Computed values

| crystal | symmetry | case | functional | remark | result | experimental value |
|---|---|---|---|---|---|---|
| I3La | Cmcm | two-dimensional crystal, 2 ML | rVV10 | - | calculated smallest direct gap 1.888 eV | - |
| Cs2PbS4Zn2 | C2/m | - | MACE-MPA-0 (machine-learned potential) | - | bulk modulus 26 GPa | - |
| Ge3Sn(001) slab | Cmcm | film thickness: 6.3 Å, termination: H | r2SCAN | - | surface energy relative to the bulk and H2 molecules 0.349 J/m² | - |
| CaTlTeI | - | Br substituting for I in a sheet, 1 in 9 | r2SCAN | - | calculated widest gap near the Fermi level 2.804 eV; calculated gap between filled and empty levels 2.804 eV | - |
| ZrS3 | P21/m | Cu substituting for S (site 1 of 3), 1 in 24 | r2SCAN+D3(BJ) | doubtful | calculated widest gap near the Fermi level 0.939 eV | undoped ZrS3 (monoclinic, P21/m): optical gap = 2.17 eV (single crystal, optical transmission) |
| HgMg2Se3 | Cc | - | HSE12 | - | calculated band gap 2.48 eV | - |
| ScCr2Te4 | C2/m | (001) surface, 18.4 Å film | PBEsol | - | mean distance to the nearest neighbour 2.684 Å; distance between the film's outermost nuclei 17.85 Å; shortest distance between two atoms 2.558 Å | - |
| Pd9ZnBi2 | P4/mmm | neutral Pd-on-Bi antisite, 24-atom cell | LDA | - | density of states within about 0.4 eV of the Fermi level 0.813 states/eV per atom | - |
| Co12NiPtRh2 | I4/mmm | - | PET-OMat-S (machine-learned potential) | - | transverse speed of sound in a polycrystal 2.919 km/s; elastic Debye temperature 425.1 K | - |
| F6MoNa(001) slab | Fm-3m | 8.3-Å-thick slab | PBEsol | - | density of states within about 0.2 eV of the Fermi level 0.941 states/eV per atom; spin polarisation near the Fermi level 99.96 %; largest spin moment on one atom 0.815 μB | - |
| S3Sc4Si | I4/mmm | selenium atom occupying a sulfur lattice site (site 1 of 2), substituted fraction x = 1/12 | LDA | - | density of states within about 0.4 eV of the Fermi level 0.385 states/eV per atom | - |
| Cl2H3Rb5(100) slab | C2/m | 12.5-Å-thick slab | GAM | - | calculated band gap 2.19 eV | - |